Computed values

When HI* dissociation into H* and I* on Cl-covered Ru(0001) (6.9 Cl atoms nm⁻²) (periodic surface cell of 1.02 square nanometres) is calculated with rev-vdW-DF2 (remark: this method missed its lab check on clean surfaces' barriers), the activation energy (E_a) relative to the adsorbed reactant state is 0.18 eV and the reverse barrier referenced to the products adsorbed separately is 1.42 eV.
When a suspended (100)-oriented film, 1.95 nm in thickness, of Si1 Ti1 [Pnma, orthorhombic] ([001] transport at 300 K, 24 atomic layers, two Ti-terminated surfaces with an as-cut outer Ti–Si interlayer distance of 0.86 Å) is calculated with RPBE on rescaled r2SCAN geometries (remark: not checked against measurements; very sensitive to the Fermi level), the Sharvin conductance per width G_Sh/W at a Fermi-level offset of -0.2 eV is 8.11 G₀/nm, the Sharvin conductance per width G_Sh/W at a Fermi-level offset of -0.1 eV is 6.18 G₀/nm, the Sharvin conductance per width G_Sh/W at a Fermi-level offset of +0.1 eV is 7.58 G₀/nm and the Sharvin conductance per width G_Sh/W at a Fermi-level offset of +0.2 eV is 7.42 G₀/nm.